Simulation summary

With PBE+D3, we obtain for the monoclinic Al<sub>4</sub>GeO<sub>8</sub> (001) surface (C2/m) (7.6 Å thick film) an electron affinity of 4.8 eV. Calculations on the ilmenite CdSnO<sub>3</sub> (0001) surface (R-3) (5.0 Å thick film) with PBE+D3 yield an electron affinity of 4.1 eV.